Simulation summary

α-cristobalite SiO2(101) surface with 4.9 OCH3 groups per nm², Cl atom (bonded to C of the surface) of reacted BCl3 (split into BCl2 (on O) and CH3Cl (with CH3 from the slab, with no bond to the surface)), θ = 0.61 nm⁻² by r²SCAN on r²SCAN+rVV10 geometries (remark: other products may be lower) → Bader charge of Cl (ground state) -0.30 e, Bader charge of Cl (with the core hole, counting its charge) 0.26 e, adsorbate's gain of Bader electrons with the core hole (which overstates the charge transfer) 0.43
ZnO(10-10) (wurtzite), fluorinated, 11.9 F per square nanometre, Cl atom (in Cl4Ta; bonded to Ta, and to Zn of the surface; one of 2 alike) of reacted TaCl5 (split into Cl4Ta (on F, O and Zn) and Cl (on Zn)), θ = 0.75 nm⁻² by r²SCAN on r²SCAN+rVV10 geometries (remark: the surface is metastable, as it has a lower form; other products may be lower) → Bader charge of Cl (ground state) -0.57 e, Bader charge of Cl (with the core hole, counting its charge) 0.09 e, adsorbate's gain of Bader electrons with the core hole (which overstates the charge transfer) 0.33, range of the initial-state Cl 2p3/2 shifts over the like atoms (highest less lowest) 0.27 eV
Cl/Si0.5Ge0.5(100)-(2×1) with two Cl per dimer, one on each atom, surface Cl atom (bonded to Ga of the adsorbate; 0.7 Å below the adsorbate-free surface's top heavy atom) beside reacted GaMe3 (split into C2H6ClGa (with Cl from the slab, on Cl) and CH3 (on Ge)), θ = 0.82 nm⁻² by r²SCAN on r²SCAN+rVV10 geometries (remark: one random arrangement of the alloy; other products may be lower) → Bader charge of Cl (ground state) -0.67 e, Bader charge of Cl (with the core hole, counting its charge) 0.00 e
bare monoclinic HfO2(001), Cl atom (bonded to Si, and to Hf of the surface) of intact adsorbed Si2Cl6, coverage 0.95 per nm² by r²SCAN on r²SCAN+rVV10 geometries (remark: the surface is metastable, as it has a lower form; at best metastable, as a reacted form is lower) → Bader charge of Cl (ground state) -0.72 e, Bader charge of Cl (with the core hole, counting its charge) -0.03 e, adsorbate's gain of Bader electrons with the core hole (which overstates the charge transfer) 0.17